First-principles data

* Sr4SiGeF16 (space group C2/m): DFT-HSE06 formation energy -3.60 eV/atom
* Nb2W4PtAl (space group Pm): PET-OMat-S (machine-learned potential) formation energy -0.14 eV/atom
* Sn4Ge6S2TeSe7 (space group Pm): MACE-MPA-0 (machine-learned potential) (remark: doubtful: it relaxed to a cell whose proportions differ from the given one's by over 8%) formation energy -0.29 eV/atom
* digallium pentatelluride (Ga2Te5) (space group Cmc21): r2SCAN+rVV10 formation energy -0.28 eV/atom